{"formula": "baddeleyite-type HfO2", "case": "P replacing O, O site type: 3 × Hf at mean 2.08 Å, spin polarization 0 μB at q = +3 and 1 μB at q = +2, metastable minimum used for q = +3", "xc": "DFT-HSE06", "remark": "it has rearranged away from the named sites; one charge is never the lowest (negative U); the host also self-traps holes; such energies were too low in their lab check", "vertical optical emission energy, defect to valence band, charge +2 before capture [eV]": 0.96, "vertical optical transition energy for hole ionization at q = +3 [eV]": 4.53}